DFT results

Calculations on CH3OH(ad) on a Ru(10-15) slab preloaded with 1.8 C5H4Et groups per nm² (surface cell area 1.69 nm²) with rev-vdW-DF2 (remark: this method missed its lab check on clean surfaces) yield an adsorption energy (negative if bound) of -0.77 eV. Calculations on a surface Y atom (bonded to 5 O, and to Cl of the adsorbate; 0.9 Å below the adsorbate-free surface's top heavy atom; one of 3 alike) beside reacted SiMe3Cl (split into C3H9Si (on O and Y) and Cl (on Y)) on pristine bixbyite-type Y2O3(111) (surface coverage 0.52 nm⁻²) with r2SCAN+rVV10 (remark: other products may be lower) yield a shortest bond length Y-O of 2.19 Å, a longest bond length Y-O of 2.35 Å and a bond length Y-Cl (to the adsorbate) of 2.89 Å. Calculations on an O vacancy with added N near the interface of monoclinic HfO2(001) on amorphous SiO2 (2.5 Å into the monoclinic HfO2 from interface 1) with HSE06 (remark: one site in one model; this method missed its lab check) yield an isotropic N-14 hyperfine coupling of the atom with the most spin (charge state +4) of 33.6 MHz. Calculations on a surface O atom (bonded to H and 3 Mg, and to Mg of the adsorbate; 0.1 Å above the adsorbate-free surface's top heavy atom; one of 2 alike) beside the adsorbed product of the step O-Mg(C5H5)* + O3 → O-Mg(C5H5O3)* (earlier: MgCp2 binds at O-H and loses Cp as CpH) on (111) facet of MgO, hydroxylated to 13.1 bridging OH per nm² (surface coverage 1.09 nm⁻²) with PBEsol ΔSCF on r2SCAN+rVV10 geometries (remark: its lab check passed, but had no case like this; the product may have lower forms) yield a core-level O 1s binding energy (from the vacuum level of the adsorbate-free surface, calibrated to one measured line) of 534.40 eV and a core-level O 1s binding-energy shift (relative to the substrate's own line) of 2.04 eV.